Simulation summary

one Ag atom adsorbed on 4% biaxially tensile-strained free-standing pristine monolayer 1H-WSe2, where the adatom comes to rest
functional: r²SCAN+rVV10
Bader charge of Ag: 0.15 e
Hirshfeld moment of Ag: 0.50 μB
net spin moment: 1 μB
shortest Ag-Se distance: 2.86 Å